{"compound": "MgIn2SnP4", "space_group": "I-42m", "method": "G0W0@r²SCAN (with r²SCAN's spin-orbit coupling added)", "smallest direct bandgap in single-shot GW (G₀W₀) with spin–orbit effects [eV]": 1.87, "computed ΔE_g (direct minus fundamental, SOC-corrected G0W0) [eV]": 0.00}